Computed values

At the r2SCAN+rVV10 level, the reaction [CH3O3S]* + HfCp(NMe2)3 → NMe2* + [CH3O3S]Hf(C5H5)(NMe2)2 (HfCp(NMe2)3 = (cyclopentadienyl)tris(dimethylamido)hafnium) at a full inhibitor layer of methanesulfonic acid (bound by MeSO3H + OH* → CH3SO3* + H2O; 3.4 per nm²) on amorphous SiO2 with 4.1 OH per 100 Å² of surface (surface cell area 1.45 nm²) (remark: not checked against measurements; an unconfirmed saddle; one patch of a glass that a learned potential made; the slab has a lower form) shows a ΔE‡ relative to the separated reactants of 0.50 eV and a surface reaction barrier starting from the adsorbed state of 1.24 eV.

According to rev-vdW-DF2//r2SCAN+rVV10, the reaction O-H* + Ru(EtCp)2 → O-Ru(EtCp)* + EtCpH (Ru(EtCp)2 = bis(ethylcyclopentadienyl)ruthenium) at a full inhibitor layer of butanethiol (bound by BuSH + OH* → C4H9S* + H2O; 3.0 per nm²), less one molecule per cell, on hydroxylated monoclinic ZrO2(-111) with 4.5 bridging OH nm⁻² (surface cell area 1.33 nm²) (remark: not checked against measurements; from a constrained structure, not a true saddle) has a ΔE‡ relative to the separated reactants of 1.58 eV, a surface reaction barrier starting from the adsorbed state of 2.54 eV and a ΔETS, inhibited minus uninhibited surface, each at its best site of 0.69 eV.

At the r2SCAN on r2SCAN+rVV10 geometries level, the reaction Si-CH3 + H2O → Si-OH + CH4 of one molecule with one Si-CH3 bond in amorphous SiCN:H dielectric whose H atomic fraction is 39% (represented by Si36N22C28H54) (search over bonds of this kind, lowest result) (remark: barely checked against measurements; the glass is a bond-switching model; probably about 0.2 eV too low, to judge by coupled cluster on molecules) shows a TS energy (relative to the isolated molecule and bare glass) of 1.53 eV.

At the optB88-vdW//r2SCAN+rVV10 level, the reaction [C2H5O]* + Ru(EtCp)2 → EtCp* + [C2H5O]Ru(EtCp) (Ru(EtCp)2 = bis(ethylcyclopentadienyl)ruthenium) at a full inhibitor layer of ethanol (bound by EtOH → C2H5O* + ½ H2; 5.7 per nm²), less one molecule per cell, on bare (0001) face of ruthenium (surface cell area 1.57 nm²) (remark: not checked against measurements; from a constrained structure, not a true saddle) shows a ΔE‡ relative to the separated reactants of 2.21 eV and a surface reaction barrier starting from the adsorbed state of 3.08 eV.

At the optB88-vdW//r2SCAN+rVV10 level, the reaction [C8H17S]* + Mo(CO)6 → [C8H17S]Mo(CO)5* + CO at a full inhibitor layer of 1-octanethiol (bound by OctSH + OH* → C8H17S* + H2O; 4.5 per nm²), less one molecule per cell, on amorphous Al2O3 with 7.2 OH per 100 Å² of surface (surface cell area 1.11 nm²) (remark: not checked against measurements; an unconfirmed saddle; one patch of a glass that a learned potential made; the slab has a lower form) shows a ΔE‡ relative to the separated reactants of 1.89 eV and a surface reaction barrier starting from the adsorbed state of 2.50 eV.

At the optB88-vdW//r2SCAN+rVV10 level, the reaction Ru(EtCp)(dmpd) → Ru(EtCp)* + dmpd* (Ru(EtCp)(dmpd) = (2,4-dimethylpentadienyl)(ethylcyclopentadienyl)ruthenium) at a full inhibitor layer of ethanol (bound by EtOH → C2H5O* + ½ H2; 6.7 per nm²) on bare TiN(100) (1.78 nm² cell) (remark: not checked against measurements; a surface atom is drawn up, over an unknown barrier; from a constrained structure, not a true saddle) shows a ΔE‡ relative to the separated reactants of 6.56 eV, a surface reaction barrier starting from the adsorbed state of 7.30 eV and a ΔETS, inhibited minus uninhibited surface, each at its best site of 6.58 eV.

At the HSE06-D3(BJ)//r2SCAN+rVV10 level, the reaction O-H* + Ru(EtCp)2 → O-Ru(EtCp)* + EtCpH (Ru(EtCp)2 = bis(ethylcyclopentadienyl)ruthenium) at a full inhibitor layer of butanethiol (bound by BuSH + OH* → C4H9S* + H2O; 2.7 per nm²) on amorphous TiO2 with 4.1 OH per 100 Å² of surface (surface cell area 1.46 nm²) (remark: not checked against measurements; an unconfirmed saddle; one patch of a glass that a learned potential made) shows a ΔE‡ relative to the separated reactants of 1.75 eV, a surface reaction barrier starting from the adsorbed state of 2.68 eV and a ΔETS, inhibited minus uninhibited surface, each at its best site of 1.41 eV.

According to PBE0-D3(BJ) on r2SCAN+rVV10 geometries, the reaction Si-N + H2O → Si-OH + H-N of one molecule with one Si-N bond in amorphous SiCN:H dielectric whose H atomic fraction is 21% (represented by Si46N32C26H28) (N bound to 3 Si is displaced from Si with 3 N and 1 C ligands, at a single representative 1.79 Å bond forming Si–N–Si angles of 116° and 120°) (remark: barely checked against measurements; the glass is a bond-switching model; this glass's gap and easiest reactions may be those of defects; probably about 0.2 eV too low, to judge by coupled cluster on molecules; the attacked bond doesn't fully break; a higher saddle may lie on the way) has a TS energy (relative to the isolated molecule and bare glass) of 1.41 eV and an activation energy Ea from the lowest-energy pre-reaction state at the bond of 1.96 eV.